At the DFT-HSE06 level, Al on Hf's site next to interstitial F in monoclinic HfO2 (P21/c) (remark: Al_Hf–F_i can rearrange into a lower defect; F_i can rearrange into a lower defect) shows a pair binding energy for Fermi energy at mid-gap (positive if bound) of 0.08 eV and a pair binding energy for Fermi energy at the conduction band edge (positive if bound) of 0.08 eV.
According to DFT-HSE06, the Hᵢ-V_N associate in wurtzite gallium(III) nitride (remark: the atom fills the vacancy) has a pair binding energy for V_N¹⁺ + Hᵢ¹⁺ ⇌ (V_N-Hᵢ)²⁺ (positive if bound) of 0.80 eV.
At the DFT-HSE06 level, Al on Zr's site next to La on Zr's site in monoclinic ZrO2 (P21/c) (remark: the host may rearrange around Al_Zr–La_Zr(0)) shows a pair binding energy for neutral pair from neutral constituents (positive if bound) of 2.06 eV.
At the PBE0 level, the N_O-N_O associate in sapphire (aluminium oxide) (remark: N_O–N_O(+4) may not be converged; the host may rearrange around N_O–N_O(+4)) shows a pair binding energy for N_O²⁺ + N_O²⁺ ⇌ (N_O-N_O)⁴⁺ (positive if bound) of 2.23 eV.
At the DFT-HSE06 level, the Sc_Hf-La_Zr associate in monoclinic HZO (Pc) (modeled as an ordered alloy) (remark: the host may rearrange around La_Zr–Sc_Hf(+2); the host may rearrange around La_Zr(+1); the host may rearrange around Sc_Hf(+1)) shows a pair binding energy for La_Zr¹⁺ + Sc_Hf¹⁺ ⇌ (La_Zr-Sc_Hf)²⁺ (positive if bound) of 1.04 eV.
At the DFT-HSE06 level, the Ti_Ga-Ge_Ga associate in beta-gallia (C2/m) shows a pair binding energy for Ge_Ga¹⁺ + Ti_Ga¹⁺ ⇌ (Ge_Ga-Ti_Ga)²⁺ (positive if bound) of -0.30 eV and a pair binding energy for Ge_Ga¹⁺ + Ti_Ga⁰ ⇌ (Ge_Ga-Ti_Ga)¹⁺ (positive if bound) of 0.04 eV.
At the DFT-HSE06 level, the Zn_Al-Mg_Al associate in 2H-aluminum nitride shows a pair binding energy for Mg_Al⁰ + Zn_Al¹⁺ ⇌ (Mg_Al-Zn_Al)¹⁺ (positive if bound) of 0.17 eV, a pair binding energy for Mg_Al⁰ + Zn_Al⁰ ⇌ (Mg_Al-Zn_Al)⁰ (positive if bound) of 0.13 eV, a pair binding energy for Mg_Al¹⁻ + Zn_Al⁰ ⇌ (Mg_Al-Zn_Al)¹⁻ (positive if bound) of 0.21 eV and a pair binding energy for Mg_Al¹⁻ + Zn_Al¹⁻ ⇌ (Mg_Al-Zn_Al)²⁻ (positive if bound) of -0.62 eV.
At the DFT-HSE06 level, C on O's site next to Hf on Si's site in alpha-quartz SiO2 (P3221) (remark: C_O–Hf_Si(-1) has rearranged away from the named sites) shows a pair binding energy for C_O¹⁻ + Hf_Si⁰ ⇌ (C_O-Hf_Si)¹⁻ (positive if bound) of 0.55 eV.
At the DFT-r2SCAN level, the Hᵢ-Ti_Si associate in 4H-silicon carbide shows a pair binding energy for Ti_Si⁰ + Hᵢ¹⁺ ⇌ (Ti_Si-Hᵢ)¹⁺ (positive if bound) of 0.91 eV and a pair binding energy for Ti_Si⁰ + Hᵢ¹⁻ ⇌ (Ti_Si-Hᵢ)¹⁻ (positive if bound) of 0.74 eV.
According to DFT-r2SCAN, the Si_In-Al_In associate in bixbyite indium sesquioxide has a pair binding energy for Al_In¹⁺ + Si_In¹⁺ ⇌ (Al_In-Si_In)²⁺ (positive if bound) of 0.38 eV and a pair binding energy for Al_In⁰ + Si_In¹⁺ ⇌ (Al_In-Si_In)¹⁺ (positive if bound) of 0.06 eV.